## Bi4Si3S12 in I-43d, #220
DFT-r2SCAN results
bulk modulus: 23 GPa

## LiSr2SbTe in P63/mmc
r2SCAN+rVV10 results
bulk modulus: 37 GPa

## Hf2PN2 in P63/mmc
DFT-r2SCAN results
bulk modulus: 166 GPa

## Mg3CdO4 in Pmmm, #47
DFT-r2SCAN results
bulk modulus: 160 GPa